First-principles data

We ran SevenNet-0 (machine-learned potential) on a neutral v_F center in sellaite (MgF2) (biaxially strained by +1.5% in the (001) plane, supercell of 24 atoms, fluorine-rich) and found that its formation energy is 5.2 eV.
When InGaAl10As12 (space group Amm2) is calculated with r2SCAN+rVV10 (remark: doubtful), the electron effective mass is 0.33 m_e.
We ran GGA-PBEsol on GeSb2Te4 (10-11) (space group R-3m, no. 166) (11.0 Å thick) and found that its work function is 4.4 eV.
We ran PBE+D3(BJ) on an ultrathin sheet of GeCr2SiTe6 (space group R3, no. 146) (2-layer slab) and found that its mean distance to the nearest neighbour is 2.556 Å, its height between the outermost atoms is 10.13 Å and its mean spacing of the layers is 6.683 Å.
When Al2In2N3P (space group Cm, no. 8) is calculated with GGA-PBEsol, the lattice constant a is 12.70 Å, the lattice constant b is 3.501 Å and the lattice constant c is 6.020 Å.
When Mo2WReP4I4 (space group Pm, no. 6) is calculated with rev-vdW-DF2 (remark: doubtful: the cell and its end members may not have kept one structure), the energy of mixing from WMoP2I2 and ReMoP2I2 in the Pmc21 structure is -1.595 meV/atom.
We ran r²SCAN on WSnTe4 (space group Imma) and found that its computed band gap is 0.0 eV.
When Se substituting for S (site 1 of 5) in Mo4S5Te3 (space group P3m1) (1 in 20) is calculated with HSEsol, the computed gap between filled and empty levels is 0.152 eV.